optB88-vdW//r2SCAN+rVV10 run on bare TiN(100) slab, reaction GaMe3 → C3H8Ga* + H* (by C-H scission, on the surface's metal atoms; GaMe3 = trimethylgallium) at a full inhibitor layer of aniline (bound by aniline → C6H6N* + ½ H2; 4.5 per nm²), 1.78 nm² cell (remark: not checked against measurements; other bonds change too) finished: E(adsorbed products) − E(separated reactants) = 1.48 eV
r2SCAN+rVV10 run on bare W(110) slab, reaction Hf(NEtMe)4 → C12H31HfN4* + H* (by C-H scission; Hf(NEtMe)4 = tetrakis(ethylmethylamido)hafnium) at a full inhibitor layer of aniline (bound by aniline → C6H6N* + ½ H2; 2.7 per nm²), 1.48 nm² cell (remark: not checked against measurements; a product has no bond to the surface, and might desorb) finished: E(adsorbed products) − E(separated reactants) = -0.39 eV
optB88-vdW//r2SCAN+rVV10 run on methylated amorphous SiO2 (a model of SiOCH), with 2.8 Si-CH3 and 1.4 OH per nm², carrying the product of O-H* + CoCp2 → O-Co(C5H5)* + CpH, reaction Co(C5H5)* + H2 → CoH* + CpH, 1.45 nm² cell (remark: not checked against measurements; one patch of a glass that a learned potential made; the precursor's own reaction is doubtful; the slab may have a lower form) finished: E(adsorbed products) − E(separated reactants) = -0.06 eV, net reaction energy with reactants and products at infinite separation = 2.08 eV, reaction energy for desorption of the gaseous product = 2.14 eV
optB88-vdW//r2SCAN+rVV10 run on a-HfO₂ slab with 6.7 surface OH per nm², reaction O-H* + HfCp(NMe2)3 → O-Hf(C5H5)(NMe2)2* + HNMe2 (HfCp(NMe2)3 = (cyclopentadienyl)tris(dimethylamido)hafnium) at a full inhibitor layer of 1-octanethiol (bound by OctSH + OH* → C8H17S* + H2O; 4.2 per nm²), less one molecule per cell,, 1.19 nm² cell (remark: not checked against measurements; a spectator ligand has slipped on or left its metal; a surface atom is drawn up, over an unknown barrier; one patch of a glass that a learned potential made) finished: E(adsorbed products) − E(separated reactants) = 0.33 eV
optB88-vdW//r2SCAN+rVV10 run on Si(100)-(2×1), with one H on each dimer atom, carrying the product of Si-H* + Ru(tmm)(CO)3 → Si-Ru(CO)3(tmm·H)*, reaction Ru(CO)3(tmm·H)* + H2 → Ru(CO)2(tmm·H)(H2)* + CO, 1.18 nm² cell (remark: not checked against measurements; the precursor's own reaction is doubtful) finished: net reaction energy with reactants and products at infinite separation = 1.17 eV
optB88-vdW//r2SCAN+rVV10 run on bare Ru(0001) slab, reaction CCTBA → Co2(CO)5(C6H10)* + CO* (CCTBA = dicobalt hexacarbonyl tert-butylacetylene) at a full inhibitor layer of butanethiol (bound by BuSH → C4H9S* + ½ H2; 5.7 per nm²), less one molecule per cell,, 1.57 nm² cell (remark: not checked against measurements; a spectator ligand has slipped on or left its metal; other bonds change too) finished: E(adsorbed products) − E(separated reactants) = 0.66 eV
rev-vdW-DF2//r2SCAN+rVV10 run on bare Cu(111) slab, reaction [C5H4N]* + Ru(PhEt)(Et-chd) → [C5H4N]Ru(PhEt)* + Et-chd (Ru(PhEt)(Et-chd) = (1-ethyl-1,4-cyclohexadiene)(ethylbenzene)ruthenium) at a full inhibitor layer of pyridine (bound by pyridine → C5H4N* + ½ H2; 4.7 per nm²), less one molecule per cell,, 1.48 nm² cell (remark: not checked against measurements) finished: net reaction energy with reactants and products at infinite separation = 0.41 eV
optB88-vdW//r2SCAN+rVV10 run on bare Mo(110) slab, reaction MoO2Cl2 → MoO2Cl2* (between the inhibitors) at a full inhibitor layer of butanethiol (bound by BuSH → C4H9S* + ½ H2; 5.9 per nm²), less one molecule per cell,, 1.54 nm² cell (remark: not checked against measurements) finished: E(adsorbed products) − E(separated reactants) = -3.17 eV
rev-vdW-DF2//r2SCAN+rVV10 run on model ruthenium native oxide, disordered RuO₂ on Ru(0001), OH density 3.8 per nm², reaction C4H9S* + H2 → BuSH + H* at a full inhibitor layer of butanethiol (bound by BuSH + OH* → C4H9S* + H2O; 3.8 per nm²), 1.57 nm² cell (remark: r2SCAN+rVV10 missed its lab check on layers' densities and losses; its electronic state is in doubt; one patch of a glass that a learned potential made) finished: overall energy change from isolated reactants to isolated products (with annealing of the surface) = 1.28 eV
rev-vdW-DF2//r2SCAN+rVV10 run on amorphous MoO3 with 4.1 OH per nm² (a model of molybdenum's native oxide), carrying the product of O-H* + Ru(acac)2(CO)2 → O-Ru(acac)(CO)2* + Hacac, reaction Ru(acac)(CO)2* + H2 → RuH(CO)2* + Hacac, 1.46 nm² cell (remark: not checked against measurements; one patch of a glass that a learned potential made; the precursor's own reaction is doubtful) finished: E(adsorbed products) − E(separated reactants) = -0.22 eV, net reaction energy with reactants and products at infinite separation = 0.95 eV, reaction energy for desorption of the gaseous product = 1.18 eV
optB88-vdW//r2SCAN+rVV10 run on amorphous Al2O3 with 7.2 OH per nm², reaction SiH2Cl2 → SiH2Cl* + Cl* (with one of the surface's OH pulled off it and onto the Si, so that the unit has no bond to the surface), 1.11 nm² cell (remark: not checked against measurements; a product has no bond to the surface, and might desorb; one patch of a glass that a learned potential made; other bonds change too; the slab has a lower form) finished: E(adsorbed products) − E(separated reactants) = -0.88 eV